First-principles data

polar orthorhombic (Pca21) ZrO2 with Sm on 12.5% of the cation sites and compensating vacancies on 3.12% of the O sites (stress-free, one quasi-random Zr28Sm4O62 cell) was studied in r2SCAN+rVV10 (remark: not checked against measurements; a more distorted form of the stress-free polar phase is lower), where its mean optical permittivity equals 4.89. Within HSE06, tetragonal HfO2 (P42/nmc) with cation sites 6.25% occupied by Y and O sites 1.56% vacant for compensation and 1.56% vacant uncompensated (stress-free, Hf30Y2O62 SQS supercell, one configuration) (remark: not checked against measurements; the tetragonal cell is distorted, and is tetragonal only on average) is found to have a mean optical permittivity of 4.51. (Ga, Ta)-codoped t-HfO2 (P42/nmc) with dopants on 12.5% and 12.5% of cation sites, respectively (stress-free, Hf24Ga4Ta4O64 SQS supercell, one configuration) was studied in r2SCAN+rVV10 (remark: not checked against measurements; the tetragonal cell is distorted, and is tetragonal only on average; the cell is held, and may deform if free), where its mean optical permittivity equals 4.73. the tetragonal polymorph of HfO2 (P42/nmc) with 25% of its cations replaced by Zr so that one cation plane normal to the polar phase's a axis is filled before the adjacent one is started (no applied stress or strain, modeled with a Hf24Zr8O64 cell) was studied in r2SCAN+rVV10 (remark: not checked against measurements), where its mean optical permittivity equals 4.85. Within r2SCAN, polar orthorhombic (Pca21) ZrO2 with Sc on 6.25% of the cation sites and F on 3.12% of the anion sites (stress-free, one quasi-random Zr30Sc2O62F2 cell) (remark: not checked against measurements) is found to have a mean optical permittivity of 4.94. the tetragonal P42/nmc phase of ZrO2 with Y (6.25% of cation sites) and Ge (3.12% of cation sites), charge-balanced by vacancies on 1.56% of the O sublattice (stress-free, Zr29Y2GeO63 SQS supercell, one configuration) was studied in PBEsol (remark: not checked against measurements), where its mean optical permittivity equals 5.46. Within r2SCAN+rVV10, polar orthorhombic (Pca21) HfO2 with Si on 6.25% of the cation sites (stress-free, one quasi-random Hf30Si2O64 cell) (remark: not checked against measurements) is found to have a mean optical permittivity of 4.64. polar orthorhombic (Pca21) Hf0.5Zr0.5O2 with In on 3.12% of the cation sites and Ta on 3.12% of the cation sites (stress-free, Hf15Zr15InTaO64 SQS supercell, one configuration) was studied in HSE06 (remark: not checked against measurements), where its mean optical permittivity equals 4.56. Hf0.5Zr0.5O2 in the tetragonal P42/nmc structure with Ba replacing 3.12% of the cations, charge-balanced by vacancies on 1.56% of the O sites (Zr16Hf15BaO63 SQS supercell, one configuration, matched to the polar phase's (001) plane at +3% biaxial strain, own lowest-energy orientation) was studied in r2SCAN (remark: not checked against measurements; the tetragonal cell is distorted, and is tetragonal only on average), where its mean optical permittivity equals 4.72. Within r2SCAN+rVV10, O-deficient, Dy-doped monoclinic ZrO2 (P21/c), 12.5% of cation sites holding Dy and 3.12% of O sites empty for charge neutrality (stress-free, Zr28Dy4O62 SQS supercell, one configuration) (remark: not checked against measurements) is found to have a mean optical permittivity of 4.73. Within r2SCAN, ZrO2 in the tetragonal P42/nmc structure with Pb replacing 3.12% of the cations, charge-balanced by vacancies on 1.56% of the O sites (stress-free, Zr31PbO63 SQS supercell, one configuration) (remark: not checked against measurements) is found to have a mean optical permittivity of 5.12. Within HSE06, P21/c ZrO2 with 12.5% of the cations replaced by Al and 12.5% by Nb (stress-free, Zr24Al4Nb4O64 SQS supercell, one configuration) (remark: not checked against measurements) is found to have a mean optical permittivity of 4.53. Within HSE06, monoclinic Hf0.5Zr0.5O2 of space group P21/c doped with Nb at a 6.25% cation-site fraction and N at a 3.12% anion-site fraction (stress-free, Hf15Zr15Nb2O62N2 SQS supercell, one configuration) (remark: not checked against measurements) is found to have a mean optical permittivity of 4.56. Within r2SCAN+rVV10, Ge-doped tetragonal ZrO2 (P42/nmc) with 6.25% of the cation sites substituted (Zr30Ge2O64 SQS supercell, one configuration, matched to the polar phase's (001) plane at +3% biaxial strain, own lowest-energy orientation) (remark: not checked against measurements; the tetragonal cell is distorted, and is tetragonal only on average) is found to have a mean optical permittivity of 4.78. Within PBEsol, P21/c Hf0.5Zr0.5O2 with 6.25% of the cations replaced by Ba and 12.5% by Ta (stress-free, Hf13Zr13Ta4Ba2O64 SQS supercell, one configuration) (remark: not checked against measurements) is found to have a mean optical permittivity of 5.22. tetragonal (P42/nmc) ZrO2 with Bi on 12.5% of the cation sites and compensating vacancies on 3.12% of the O sites (stress-free, one quasi-random Zr28Bi4O62 cell) was studied in r2SCAN (remark: not checked against measurements; the tetragonal cell is distorted, and is tetragonal only on average), where its mean optical permittivity equals 5.24. Ti-doped tetragonal HfO2 (P42/nmc) with 6.25% of the cation sites substituted (stress-free, Hf30Ti2O64 SQS supercell, one configuration) was studied in PBEsol (remark: not checked against measurements; the tetragonal cell is distorted, and is tetragonal only on average; the cell is held, and may deform if free), where its mean optical permittivity equals 5.24. Within PBEsol, monoclinic Hf0.5Zr0.5O2 of space group P21/c doped with V at a 6.25% cation-site fraction and N at a 3.12% anion-site fraction (stress-free, Hf15Zr15V2O62N2 SQS supercell, one configuration) (remark: not checked against measurements) is found to have a mean optical permittivity of 5.36. Hf0.75Zr0.25O2 in the tetragonal P42/nmc structure with Ga replacing 6.25% of the cations, charge-balanced by vacancies on 1.56% of the O sites (stress-free, Hf23Zr7Ga2O63 SQS supercell, one configuration) was studied in PBEsol (remark: not checked against measurements; the tetragonal cell is distorted, and is tetragonal only on average; the cell is held, and may deform if free; the atoms moved further after the cell was relaxed, which leaves some stress), where its mean optical permittivity equals 5.14. polar orthorhombic (Pca21) ZrO2 with Y on 6.25% of the cation sites, Sc on 6.25% of the cation sites and compensating vacancies on 3.12% of the O sites (stress-free, one quasi-random Zr28Y2Sc2O62 cell) was studied in LDA (remark: not checked against measurements; a more distorted form of the stress-free polar phase is lower), where its mean optical permittivity equals 5.33. tetragonal (P42/nmc) HfO2 with La on 6.25% of the cation sites, Gd on 6.25% of the cation sites and compensating vacancies on 3.12% of the O sites (stress-free, one quasi-random Hf28La2Gd2O62 cell) was studied in HSE06 (remark: not checked against measurements; the tetragonal cell is distorted, and is tetragonal only on average), where its mean optical permittivity equals 4.37. P21/c HfO2 with 9.38% of the cations replaced by Ga and 9.38% by P (stress-free, Hf26Ga3P3O64 SQS supercell, one configuration) was studied in PBEsol (remark: not checked against measurements), where its mean optical permittivity equals 4.68. HfO2:Tm (Pca2₁, 12.5% cation-site substitution, 3.12% of O sites vacant for charge balance) (stress-free, Hf28Tm4O62 SQS supercell, one configuration) was studied in r2SCAN (remark: not checked against measurements), where its mean optical permittivity equals 4.57.